DFT (r2SCAN) gives Ba2IrO4 (I4/mmm) an atomic volume of 15.4 Å3/atom.
DFT (r2SCAN) gives AsBaMnP (Imm2) an atomic volume of 24.4 Å3/atom.